Calculated properties

Q: What does r²SCAN give for Pb2SO5 (space group C2/m)?
A: The conduction-band effective mass is 0.59 m_0.

Task: estimate the r2SCAN+SOC result for SrCuS₂ (space group Cmcm).
Answer: N(E) within ~0.2 eV of EF 0.143 states/eV per atom

Task: estimate the r²SCAN result for the AuIn₈ (101) surface (space group I4/mmm) (8.2 Å slab) (remark: doubtful: this method may have relaxed the cell to another structure than the given one).
Answer: specific surface energy 0.3 J m-2

Task: estimate the PET-OMAD-S (machine-learned potential) result for AuCu8 (space group I4/mmm).
Answer: GH 48.72 GPa, Hill-averaged Young's modulus 132.1 GPa, elastic stiffness coefficient c11 235.2 GPa, elastic stiffness coefficient c12 89.00 GPa, elastic stiffness coefficient c13 134.6 GPa and elastic stiffness coefficient c33 185.9 GPa

Q: What does GGA-PBEsol give for the Pb₂RuBiO₆ (001) surface (space group P2₁/c) (4.2 Å slab) (remark: not the ground state)?
A: The vacuum work function is 4.3 eV.

Q: What does PBEsol+D3 give for Cs₂SnCl₂I₂ (space group I4/mmm) (remark: doubtful: it includes the strain energy of another functional's geometry)?
A: The ΔEf is -1.8 eV/atom.

Q: What does r2SCAN+rVV10 give for the MoNiAs (10-10) surface (space group P-62m) (10.3 Å slab)?
A: The N(E) within ~0.2 eV of EF is 0.705 states/eV per atom.

Task: estimate the r²SCAN result for a neutral Sn vacancy (site 2 of 2) in SnGe₃ (space group R3m) (32-atom host supercell).
Answer: N(E) within ~0.4 eV of EF 0.213 states/eV per atom

Task: estimate the DFT-LDA result for the TiV₂Cr (110) surface (space group P4/mmm) (8.3 Å slab) (remark: doubtful: it includes the strain energy of another functional's geometry).
Answer: specific surface energy 2.5 J m-2

Q: What does r²SCAN give for substitutional As on the P site in Mo₅B₂P (space group Fmmm) (substituted fraction x = 1/4)?
A: The substitutional energy is 1.1 eV.

Task: estimate the HSE06+D3(BJ) result for neutral interstitial Nb in AsNbO₄ (space group P-1) (36-atom host supercell).
Answer: theoretical energy gap between occupied and unoccupied states 1.724 eV, total magnetic moment per cell 1 μB and largest single-site spin moment (m_max) 0.571 μB

Task: estimate the GGA-PBEsol result for MoPd₂Si₃ (space group Pmc2₁).
Answer: theoretical VBM–CBM gap 0.0 eV